Simulation summary

Task: estimate the r²SCAN+rVV10 result for the reaction MoO2Cl2 → MoOCl2(H)* + O* (in which the surface's Si-Si bond parts, with what it took from the surface in brackets) on Si(100)-(2×1), with one OH and one H on each dimer, and every OH on the same side of the row (1.18 nm² cell) (remark: this method missed its lab check on barriers).
Answer: activation barrier from the adsorbed state 1.21 eV and transition-state energy referenced to the reactants at infinite separation 0.26 eV